DFT results

| compound | case | theory | remark | monolayer thickness (from the uncoated surface's top atom to the molecules', not counting H) [Å] |
|---|---|---|---|---|
| bare monoclinic HfO2(-111) | ordered monolayer of the phosphonic acid C2H7O3P (R-PO(OH)2 → RPO3H* + H*, R = ethyl, H* on a surface anion), 2.29 molecules per nm², 1 per cell | rev-vdW-DF2 | this kind of calculation missed its lab check; protons moved, so the layer isn't quite the equation's product | 3.8 |
| H-passivated Si(111) surface with one H per top-layer Si | ordered monolayer of the alkene C20H40 (Si-H* + R-CH=CH2 → Si-CH2CH2R*, R = octadecyl), molecular coverage 5.21 nm⁻², 2 per periodic cell | rev-vdW-DF2 | this kind of calculation missed its lab check | 20.6 |
| pristine (100) face of TiN | ordered monolayer of the carboxylic acid C3H6O2 (R-COOH → RCOO* + ½ H2, R = ethyl), molecular coverage 4.48 nm⁻², 2 per periodic cell | rev-vdW-DF2 | this kind of calculation missed its lab check | 4.8 |
| pristine Cu(111) | ordered monolayer of the thiol C11H24OS (R-SH → RS* + ½ H2, R = 11-hydroxyundecyl), molecular coverage 5.21 nm⁻², 2 per periodic cell | rev-vdW-DF2 | this kind of calculation missed its lab check; without the metal adatoms that real thiolates bind | 15.6 |
| bare anatase TiO2(101) | ordered monolayer of the phosphonic acid C2H7O3P (R-PO(OH)2 → RPO3H* + H*, R = ethyl, H* on a surface anion), 3.45 molecules per nm², 2 per cell | rev-vdW-DF2 | this kind of calculation missed its lab check | 4.2 |
| bare Mo(110) | ordered monolayer of the thiol C12H10S (R-SH → RS* + ½ H2, R = biphenyl-4-yl), 4.09 molecules per nm², 2 per cell | rev-vdW-DF2 | this kind of calculation missed its lab check | 9.9 |
| bare W(110) | ordered monolayer of the phosphonic acid C10H6F17O3P (R-PO(OH)2 → RPO3H* + ½ H2, R = 1H,1H,2H,2H-perfluorodecyl), 3.54 molecules per nm², 1 per cell | rev-vdW-DF2 | this kind of calculation missed its lab check | 15.7 |
| bare Co(0001) | ordered monolayer of the carboxylic acid C5H10O2 (R-COOH → RCOO* + ½ H2, R = butyl), 3.81 molecules per nm², 1 per cell | rev-vdW-DF2 | this kind of calculation missed its lab check | 6.0 |
| bare Cu2O(111) | ordered monolayer of the phosphonic acid C11H25O4P (R-PO(OH)2 → RPO3H* + H*, R = 11-hydroxyundecyl, H* on a surface anion), 4.84 molecules per nm², 3 per cell | rev-vdW-DF2 | this kind of calculation missed its lab check; a non-stoichiometric surface may be more stable; not every molecule is bonded to the surface; protons moved, so the layer isn't quite the equation's product; includes a rearrangement of the surface | 16.2 |
| bare Ru(0001) | ordered monolayer of the thiol C2H6S (R-SH → RS* + ½ H2, R = ethyl), 5.29 molecules per nm², 1 per cell | rev-vdW-DF2 | this kind of calculation missed its lab check | 4.5 |
| (101) surface of α-cristobalite SiO₂ with a single-silanol density of 4.9 nm⁻² | ordered monolayer of the aminosilane C15H35NSi (O-H* + R-SiMe2(NMe2) → O-SiMe2R* + HNMe2, R = undecyl), molecular coverage 2.45 nm⁻², 2 per periodic cell | rev-vdW-DF2 | this kind of calculation missed its lab check | 8.9 |
| pristine α-Al₂O₃(0001) | ordered monolayer of the carboxylic acid C5H10O2 (R-COOH → RCOO* + H*, R = butyl, H* on a surface anion), molecular coverage 2.56 nm⁻², 1 per periodic cell | rev-vdW-DF2 | this kind of calculation missed its lab check | 4.1 |